Formula & Symmetry & Case & Theory & Result \\
\hline
orthorhombic Li4CuNBr2 & Immm & (100) surface, d_slab = 9.1 Å & r²SCAN & mean distance to the nearest neighbour 2.097 Å; distance between the film's outermost nuclei 7.606 Å; shortest distance between two atoms 1.772 Å \\
Ti2TaCu6 & P6/mmm & (11-20) surface, 10.9 Å film & r²SCAN & mean distance to the nearest neighbour 2.463 Å; distance between the film's outermost nuclei 9.708 Å; shortest distance between two atoms 2.394 Å \\
orthorhombic RbAgO2 & Cmcm & (100) surface, d_slab = 9.3 Å & HSE & mean distance to the nearest neighbour 2.172 Å; distance between the film's outermost nuclei 7.105 Å; shortest distance between two atoms 1.980 Å \\
tetragonal CaRuBN & P4/nmm & (100) surface, d_slab = 3.6 Å & r²SCAN & mean distance to the nearest neighbour 1.780 Å; distance between the film's outermost nuclei 1.783 Å; shortest distance between two atoms 1.367 Å \\
Zr2Nb2CN3 & R3m & (11-20) surface, 4.8 Å film & r²SCAN & mean distance to the nearest neighbour 2.104 Å; distance between the film's outermost nuclei 3.235 Å; shortest distance between two atoms 1.944 Å \\
2H-WTe2 & - & 2D form, layer count 2 & r²SCAN+rVV10 & mean distance to the nearest neighbour 2.726 Å; height between the outermost atoms 10.74 Å; mean spacing of the layers 7.135 Å \\
tetragonal CoPt2Ni & I4/mmm & (100) surface, d_slab = 9.4 Å & r²SCAN & mean distance to the nearest neighbour 2.588 Å; distance between the film's outermost nuclei 7.600 Å; shortest distance between two atoms 2.568 Å \\
tetragonal Sr2Zn3As2O2 & I4/mmm & (100) surface, d_slab = 6.1 Å & HSE & mean distance to the nearest neighbour 2.326 Å; distance between the film's outermost nuclei 4.565 Å; shortest distance between two atoms 2.007 Å \\
A15 Fe & - & (001) surface, d_slab = 5.0 Å & r²SCAN & mean distance to the nearest neighbour 2.329 Å; distance between the film's outermost nuclei 4.593 Å; shortest distance between two atoms 2.265 Å \\
monoclinic SnGeO4 & C2/m & (001) surface, d_slab = 7.4 Å & HSE & mean distance to the nearest neighbour 1.896 Å; distance between the film's outermost nuclei 6.793 Å; shortest distance between two atoms 1.826 Å \\
hexagonal HfRh3Ge2 & P63/mmc & (10-10) surface, d_slab = 7.3 Å & r²SCAN & mean distance to the nearest neighbour 2.495 Å; distance between the film's outermost nuclei 6.021 Å; shortest distance between two atoms 2.373 Å \\
hexagonal CoIn8 & P-62m & (10-10) surface, d_slab = 13.5 Å & r²SCAN & mean distance to the nearest neighbour 2.802 Å; distance between the film's outermost nuclei 11.29 Å; shortest distance between two atoms 2.704 Å \\
tetragonal Ni5Ga2Sb & I4/mmm & (100) surface, d_slab = 3.7 Å & r²SCAN & mean distance to the nearest neighbour 2.420 Å; distance between the film's outermost nuclei 2.646 Å; shortest distance between two atoms 2.410 Å \\
monoclinic Pt2Ag & P21/m & (001) surface, d_slab = 8.3 Å & r²SCAN & mean distance to the nearest neighbour 2.694 Å; distance between the film's outermost nuclei 7.096 Å; shortest distance between two atoms 2.603 Å \\
trigonal SbTeCl & P3m1 & 2D form, layer count 3 & r²SCAN+D3(BJ) & mean distance to the nearest neighbour 2.908 Å; height between the outermost atoms 16.03 Å; mean spacing of the layers 6.360 Å \\
L12 Ni3Sn & Pm-3m & (111) surface, 4.2 Å film & r²SCAN & mean distance to the nearest neighbour 2.470 Å; distance between the film's outermost nuclei 2.628 Å; shortest distance between two atoms 2.414 Å \\
AgSbSe3 & C2/m & (100) surface, 6.8 Å film & r²SCAN & mean distance to the nearest neighbour 2.599 Å; distance between the film's outermost nuclei 4.995 Å; shortest distance between two atoms 2.555 Å \\
monoclinic CsAg3Se2 & C2/m & (100) surface, d_slab = 22.8 Å & HSE & mean distance to the nearest neighbour 2.809 Å; distance between the film's outermost nuclei 21.43 Å; shortest distance between two atoms 2.537 Å \\
monoclinic Cd3ZnS3Se & Cm & (010) surface, d_slab = 6.1 Å & HSE & mean distance to the nearest neighbour 2.418 Å; distance between the film's outermost nuclei 4.578 Å; shortest distance between two atoms 2.265 Å \\
Y2Cu2O5 & C2/m & (100) surface, 5.7 Å film & r²SCAN & mean distance to the nearest neighbour 1.976 Å; distance between the film's outermost nuclei 4.230 Å; shortest distance between two atoms 1.882 Å \\
tetragonal InSn2 & I4/mmm & (001) surface, d_slab = 14.7 Å & r²SCAN & mean distance to the nearest neighbour 3.294 Å; distance between the film's outermost nuclei 12.16 Å; shortest distance between two atoms 3.294 Å \\
orthorhombic MgCdHgS3 & Imm2 & (010) surface, d_slab = 8.2 Å & HSE & mean distance to the nearest neighbour 2.449 Å; distance between the film's outermost nuclei 6.561 Å; shortest distance between two atoms 2.375 Å \\
rhombohedral B2PSb & R3m & (11-20) surface, d_slab = 10.4 Å & r²SCAN & mean distance to the nearest neighbour 2.013 Å; distance between the film's outermost nuclei 9.547 Å; shortest distance between two atoms 1.900 Å \\
ScTlGeCl6 & - & (11-20) film, about 10 Å thick (on the ordered crystal's own axes), with I for the outermost Cl & GGA-PBEsol & mean distance to the nearest neighbour 2.515 Å; height between the outermost atoms 10.24 Å; distance from a replaced site to the nearest atom of the rest of the film 2.763 Å \\
tetragonal CdAs2 & P41212 & (001) surface, d_slab = 20.6 Å & HSE & mean distance to the nearest neighbour 2.483 Å; distance between the film's outermost nuclei 18.62 Å; shortest distance between two atoms 2.400 Å \\
hexagonal CrGe & P6/mmm & (10-10) surface, d_slab = 14.3 Å & r²SCAN & mean distance to the nearest neighbour 2.424 Å; distance between the film's outermost nuclei 13.02 Å; shortest distance between two atoms 2.295 Å \\
tetragonal BaMgAsF & P4/nmm & (100) surface, d_slab = 13.1 Å & HSE & mean distance to the nearest neighbour 2.597 Å; distance between the film's outermost nuclei 10.96 Å; shortest distance between two atoms 2.497 Å \\
FeNiB2 & P21/m & (010) surface, 9.0 Å film & GGA-PBEsol & mean distance to the nearest neighbour 1.926 Å; distance between the film's outermost nuclei 7.437 Å; shortest distance between two atoms 1.762 Å \\
orthorhombic KInS & Cmcm & (001) surface, d_slab = 6.0 Å & r²SCAN & mean distance to the nearest neighbour 2.768 Å; distance between the film's outermost nuclei 3.259 Å; shortest distance between two atoms 2.594 Å \\
Ag3Al7 & C2/m & (110) surface, 5.8 Å film & r²SCAN & mean distance to the nearest neighbour 2.646 Å; distance between the film's outermost nuclei 5.504 Å; shortest distance between two atoms 2.625 Å \\
tetragonal MnFe4 & I4/mmm & (001) surface, d_slab = 14.0 Å & GGA-PBEsol & mean distance to the nearest neighbour 2.403 Å; distance between the film's outermost nuclei 12.58 Å; shortest distance between two atoms 2.397 Å \\
Mg2Au2Ag3 & C2/m & (100) surface, 4.4 Å film & r²SCAN & mean distance to the nearest neighbour 2.750 Å; distance between the film's outermost nuclei 3.316 Å; shortest distance between two atoms 2.718 Å \\